[MACE-MPA-0 (machine-learned potential)] ordered Sr0.5Ca0.5Pt3O4 in Pm-3, No. 200: bulk modulus B = 182 GPa
[vdW-DF-cx] Sc3MgC in Pm-3m, No. 221: bulk modulus B = 87 GPa
[revTPSS] ZrTi2PtSi4 in Pm, No. 6, point defect Ge_Si (site 1 of 4), on 1 of 16 sublattice sites: electronic density of states near the Fermi level (within about 0.4 eV) = 0.582 states/eV per atom
[DFT (PBEsol)] PbSn3O8 in Cmmm, (100) surface, 6.8 Å film: mean nearest-neighbor separation = 2.030 Å, distance between the top and bottom atomic planes of the slab = 6.534 Å, minimum nearest-neighbour distance = 1.982 Å
[DFT (PBEsol)] CaCd2P2 in P-3m1, C substituting for P, 1 in 12: ΔE_sub = 3.83 eV
[PBE+D3] Sb4SeS3I4 in Pm, No. 6: mixing energy relative to SbSeI and SbSI in the Pnma structure = 1.747 meV atom⁻¹
[DFT (PBE)] Sc2CSe(11-20) surface in R3m, No. 160, 7.6 Å slab: IP = 3.90 eV
[DFT (PBE)] boron nitride(110) surface in F-43m, No. 216, 5.1 Å slab: E_surf = 2.67 J/m²